Simulation summary

Q: What does r²SCAN give for ordered Ga0.4Al0.6P in R3m, #160 (+2.4% [11-20] uniaxial strain)?
A: The average transverse strain is -0.566 %.

Q: What does HSE06 give for RbMg4Sb3 in P4/mmm, #123 (-0.5% [001] uniaxial strain)?
A: The average transverse strain is 0.060 %.

Task: estimate the r²SCAN result for HfNiGa in P-62m, #189 (+1% [0001] uniaxial strain).
Answer: average transverse strain -0.335 %

Task: estimate the r²SCAN result for TaSbRh6 in P4/mmm (-1.2% uniaxial strain along [110]).
Answer: average transverse strain 0.321 %

Task: estimate the PBEsol result for MgIn2 in I4/mmm (+1.5% uniaxial strain along [110]).
Answer: average transverse strain -0.743 %

Task: estimate the r²SCAN result for PtAu5 in P-62m, #189 (-2% [1-100] uniaxial strain).
Answer: average transverse strain 0.745 %

Task: estimate the HSE06+D3 result for ScBi3Sb2Te9 in P3m1, #156 (-0.5% [11-20] uniaxial strain).
Answer: average transverse strain 0.158 %

Q: What does r²SCAN+rVV10 give for V2MoSe6 in P-6m2, #187 (-1% [11-20] uniaxial strain)?
A: The average transverse strain is 0.216 %.

Task: estimate the r²SCAN result for C11b Cr2Al in I4/mmm (+1% uniaxial strain along [001]).
Answer: average transverse strain -0.250 %

Q: What does HSE06 give for CoSnO3 in R-3, #148 (-3% [0001] uniaxial strain)?
A: The average transverse strain is 0.683 %.

Task: estimate the r²SCAN result for Y2Cu4As5 in I4/mmm, #139 (+0.8% [110] uniaxial strain).
Answer: average transverse strain -0.256 %

Q: What does r²SCAN give for BaMgAg2Al in I-4m2, #119 (-1% [110] uniaxial strain)?
A: The average transverse strain is 0.397 %.

Task: estimate the r²SCAN result for Hf9Ta2NbO3 in P-3m1, #164 (-0.75% [0001] uniaxial strain).
Answer: average transverse strain 0.164 %

Q: What does r²SCAN give for BaCu3O4 in Cmmm, #65 (-0.75% [100] uniaxial strain) (remark: doubtful: the cells may be in different spin or electronic states, so their differences needn't come from the stated change)?
A: The average transverse strain is 0.399 %.

Task: estimate the r²SCAN result for delta′-Ti2N in I41/amd (+1.2% uniaxial strain along [001]).
Answer: average transverse strain -0.201 %

Task: estimate the r²SCAN result for Nb4Mo3Ni2 in P-3m1, #164 (-1.5% [1-100] uniaxial strain).
Answer: average transverse strain 0.588 %

Task: estimate the r²SCAN result for HfPdAg in I4mm, #107 (-0.5% [110] uniaxial strain).
Answer: average transverse strain 0.128 %

Q: What does r²SCAN give for Os2PO5 in I41/amd (-1% uniaxial strain along [001])?
A: The average transverse strain is 0.268 %.

Q: What does r²SCAN give for Mo2N in I41/amd, #141 (+2.4% [110] uniaxial strain)?
A: The average transverse strain is -0.727 %.

Q: What does r²SCAN+D3(BJ) give for In2AlGaSe6 in R3m (-0.75% uniaxial strain along [11-20])?
A: The average transverse strain is 0.195 %.

Task: estimate the r²SCAN result for Zn4Cu3 in I4/mmm, #139 (+1.5% [110] uniaxial strain).
Answer: average transverse strain -0.375 %

Task: estimate the PBEsol result for B35 FeGe (+1.6% [11-20] uniaxial strain).
Answer: average transverse strain -0.494 %

Task: estimate the PBEsol result for Co6PtPd in P4/mmm (+3.6% uniaxial strain along [110]).
Answer: average transverse strain -1.010 %

Q: What does r²SCAN give for Mg3TiRh4 in P4/mmm, #123 (+2.4% [001] uniaxial strain)?
A: The average transverse strain is -0.706 %.